Calculated properties

At the r²SCAN on r²SCAN+rVV10 geometries level, a surface Si atom (bonded to 3 Si, and to F of the adsorbate; 3.3 Å below the adsorbate-free surface's top heavy atom) beside reacted ClF3 (split into Cl (on Si) and 3 × F (on Si)) on silicon (100) surface in the 2×1 reconstruction with one chlorine atom bonded to each dimer atom (adsorbate coverage of 0.85 per nm²) (remark: other products may be lower) shows a Bader charge of Si (ground state) of 0.75 e and a Bader charge of Si (with the core hole, counting its charge) of -0.36 e.

At the r²SCAN on r²SCAN+rVV10 geometries level, a surface Si atom (bonded to 4 O, and to O of the adsorbate; 1.5 Å below the adsorbate-free surface's top heavy atom) beside intact adsorbed iPrOH on dried amorphous SiO2, with strained, exposed Si and 1.4 free OH per nm² (coverage 0.69 per nm²) (remark: one small patch, and a learned potential made the glass; the surface is metastable, as it has a lower form; at best metastable, as a reacted form is lower) shows a Bader charge of Si (ground state) of 3.23 e and a Bader charge of Si (with the core hole, counting its charge) of 3.37 e.

At the r²SCAN level, Al on Si's site next to interstitial O in 4H-SiC [P63mc] (4H polytype, charge -1, on the Si site with 4 C at 1.88 to 1.89 Å, atom: Si with 1 O at 1.60 Å and 3 C at 1.83 to 1.84 Å, 1.6 Å from the defect) shows a Bader charge of Si (ground state) of 2.85 e and a change in the Bader charge of Si (from the perfect crystal) of 0.12 e.

According to r²SCAN on r²SCAN+rVV10 geometries, a surface Si atom (bonded to 4 Ni and Si, and to Si of the adsorbate; 0.1 Å above the adsorbate-free surface's top heavy atom) beside reacted trisilylamine (split into H7NSi3 (on Ni and Si), H (on Si) and H (on Ni)) on clean (010) face of orthorhombic NiSi (Pnma, shortest axis b) (adsorbate coverage of 0.89 per nm²) (remark: the thin slab distorts; the surface is metastable, as it has a lower form; other products may be lower) has a Bader charge of Si (ground state) of 0.47 e and a Bader charge of Si (with the core hole, counting its charge) of -0.64 e.

According to r²SCAN, Rh on Si's site in beta-Si3N4 [P63/m] (charge +1) has a Bader charge of Si (mean over 2 atoms 3.2 Å from the defect's centre) of 3.08 e, a Bader charge of N (mean over 2 atoms 3.3 Å from the defect's centre) of -2.31 e and a Bader charge of N (mean over 2 atoms 4.0 Å from the defect's centre) of -2.30 e.